Calculated properties

compound  space group  system  method  remark  result
Si3≡C• dangling bond near the Al2O3/4H-SiC(0001) interface  -  1.0 Å into the 4H-SiC from interface 2, the C face, (000-1), of 4H-SiC against Al2O3, total charge +1, reaction: among the atoms of C-H + H on an anion, a step that breaks C-H, O-Al and O-H and forms C-H, O-H and Al-O  HISS  one path at one site in one model; a more direct path may be much lower; not checked against measurements  forward barrier 2.00 eV; reverse barrier 1.48 eV
LiCu2Ge  Fm-3m  -  r2SCAN + Boltzmann transport  this method missed its lab check  electron mean free path at 295 K, as ρλ over the phonon-limited resistivity 13.2 nm; current-weighted electron mean free path at 295 K 14.7 nm